Calculated properties

Substitutional Li on the Ga site (Li_Ga) in wurtzite GaN (charge 0, spin 1, about Cs symmetry, nucleus: Ga with 4 N at 1.89 to 1.97 Å, 3.86 Å from the atom with the most spin, mean of 2 alike) was studied in DD-PBE0 on HSE06 geometries, where its quadrupole coupling eQVzz/h of ⁶⁹Ga equals -17.5 MHz and its net spin on the atom (in its Voronoi cell) equals -0.002 electrons.